First-principles data

r2SCAN meta-GGA gives HgCd2STe2 (C2) a formation energy of -0.42 eV per atom.
BEEF-vdW predicts that BaIn2Te4 (I422) has a formation energy of -0.79 eV per atom.
PET-OMAD-S (machine-learned potential) gives ScAg5 (P-62m) a formation energy of -0.15 eV per atom.
r2SCAN meta-GGA gives Na2SrSiO4 (I-42m) a formation energy of -2.67 eV per atom.
HSE06 hybrid DFT gives Al3B2As4Sb (R3m) a formation energy of -0.06 eV per atom.
AM05 gives MgZn2S3 (Imm2) a formation energy of -0.94 eV per atom.
DFT-LDA gives MoAlSi (Fdd2) a formation energy of -0.44 eV per atom.
DFT (PBEsol) gives TiCu5 (F-43m) a formation energy of -0.02 eV per atom.
DFT (PBEsol) gives Ca2SnP2 (Cmc2_1) a formation energy of -0.83 eV per atom.
DFT-LDA gives BaSrGa2Sn2 (P4mm) a formation energy of -0.44 eV per atom.
HSE06 hybrid DFT predicts that Sr2ThAg2S5 (C2/m) has a formation energy of -1.64 eV per atom.
HSE06 hybrid DFT predicts that Sr3OSe2 (P-3m1) has a formation energy of -2.29 eV per atom.
r2SCAN meta-GGA gives In5AlAs6 (R3) a formation energy of -0.42 eV per atom.
DFT-LDA predicts that Ca4NBiTe (Cmcm) has a formation energy of -1.37 eV per atom.
DFT-LDA predicts that K2HSI (P21/m) has a formation energy of -1.34 eV per atom.
r2SCAN meta-GGA gives Sr4As2N (I4/mmm) a formation energy of -1.11 eV per atom.